Calculations on a surface Mo atom (bonded to 10 Mo, and to 2 C of the adsorbate; 0.1 Å above the adsorbate-free surface's top heavy atom) beside intact adsorbed RuCp2 on bare Mo(110) (coverage 0.89 per nm²) with r2SCAN ΔSCF on r2SCAN+rVV10 geometries (remark: its lab check passed, but had no case like this; partly dissociated, with a bond stretched by over 18%) yield a core-level Mo 3d5/2 binding energy (from the Fermi level, calibrated to one measured line) of 227.83 eV, a core-level Mo 3d5/2 binding-energy shift (relative to the substrate's own line) of -0.07 eV, an initial-state part of the Mo 3d5/2 shift (relative to the substrate's own line) of 0.02 eV and a final-state (screening) part of the Mo 3d5/2 shift (relative to the substrate's own line) of -0.09 eV. Calculations on a Mo atom (in C5MoO5; bonded to 4 C and O, and to 2 Pt of the surface) of reacted Mo(CO)6 (split into C5MoO5 (on Pt) and CO (on Pt)) on bare Pt(111) slab (adsorbed at an areal density of 0.94/nm²) with RPBE ΔSCF on r2SCAN+rVV10 geometries (remark: its lab check passed, but had no case like this; its calibration, in a metal, may not carry over; other products may be lower; less sure for a transition metal in a compound) yield a core-level Mo 3d5/2 binding energy (from the Fermi level, calibrated to one measured line) of 227.72 eV. With HSE06 ΔSCF on r2SCAN+rVV10 geometries, we obtain for a Mo atom (bonded to O and 4 Cl, and to O of the surface) of intact adsorbed MoOCl4 on clean m-ZrO2(-111) (adsorbed at an areal density of 0.75/nm²) (remark: its lab check passed, but had no case like this; partly dissociated, with a bond stretched by over 18%; its calibration, in a metal, may not carry over; less sure, as electrons probably drifted into a level that the hole pulls down; functionals disagree widely; less sure for a transition metal in a compound) a core-level Mo 3d5/2 binding energy (from the vacuum level of the adsorbate-free surface, calibrated to one measured line) of 238.60 eV.